Calculated properties

r2SCAN with HSE06 band edges predicts that I_Te in ordered Ba0.5Sr0.5AgTeF (P4mm) (1a site, fractional coordinates 0, 0, 0.81, growth limit where the defect forms most readily) (remark: further charges may be stable) has an E_f(q = +1, EF = E_VBM) of 0.04 eV.
r2SCAN with HSE06 band edges gives antisite bismuth on the aluminum sublattice in bismuth aluminum oxide Bi2Al4O9 (Pbam, No. 55) (site 4e at 0 0 0.26) (remark: further charges may be stable) a trap level Et − Ev (2+/0) of 2.02 eV, a trap depth Ec − Et (2+/0) of 2.07 eV and a trap depth Ec − Et (-/2-) of 0.16 eV.
r2SCAN with spin–orbit coupling gives Ga2MnSc3 (Cmmm) an anisotropy constant K of 0.054 MJ/m³, a MCA energy of 0.039 meV per magnetic atom, an anisotropy field of 0.44 T, a κ (magnetic hardness) of 0.85 and a theoretical (BH)_max of 19 kJ/m³.
r2SCAN with HSE06 band edges predicts that Sb_Sn in α-BaSnP2O8 (optimal growth conditions for forming the defect) has a ΔHf (EF = E_VBM + Eg/2) of 0.03 eV.
DFT (r2SCAN) predicts that OsCrTlO6 (P312) has a Tl-site Vzz of -1.71 ×10²¹ V/m² and an EFG asymmetry (Tl) of 0.43.
DFT (r2SCAN) gives Ga2IrOsNb2Li2 (P-4m2) a magnitude of the Os quadrupole coupling constant of 102 MHz, a highest zero-field quadrupole resonance frequency of the Os nuclei of 50.9 MHz, an Ir-site Vzz of -3.61 ×10²¹ V/m², an EFG asymmetry (Ir) of 0.00, a magnitude of the Ir quadrupole coupling constant of 71.2 MHz and a highest zero-field quadrupole resonance frequency of the Ir nuclei of 35.6 MHz.
r2SCAN with HSE06 band edges gives La_Ba in Ti2BaF10 (C2/c) (optimal growth conditions for forming the defect) (remark: further charges may be stable; Its formation energy is below zero at every Fermi level, so either the crystal takes up this defect in bulk, or a competing phase that would limit it isn't listed) a ΔHf (EF = E_VBM + Eg/2) of -1.60 eV.
DFT (r2SCAN) gives Cs4Rb2AuO (Cm) a Drude plasma frequency of 1.22 eV, a root-mean-square Fermi velocity of 3.01 ×10⁵ m/s, an interconnect figure of merit ρλ of 109 ×10⁻¹⁶ Ω m², a minimum plasma frequency of 1.07 eV, a maximum Drude plasma frequency of 1.38 eV and a figure of merit ρλ along the optimal transport axis of 88.0 ×10⁻¹⁶ Ω m².
r2SCAN with spin–orbit coupling gives C12H20MnN6O8S2 (C2/m) an anisotropy constant K of 0.0007 MJ/m³ and a MCA energy of 0.0023 meV per magnetic atom.
r2SCAN+rVV10 predicts that Au-197 Mossbauer data on AuY6Te5 (C2/m) has an Au quadrupole splitting of 0.54 mm/s, an Au-site Vzz of 4.77 ×10²¹ V/m² and an EFG asymmetry (Au) of 0.67.
DFT (r2SCAN) predicts that Al5Ti4 (I4/mmm) has an interstitial electron count per f.u. of 0.04.
r2SCAN with spin–orbit coupling gives MnY4OS6 (P6_3mc) a μ_orb of Mn (spins ∥ c) of 0.007 Bohr magnetons and an orbital moment μL of Mn for spins parallel to the a axis of 0.006 Bohr magnetons.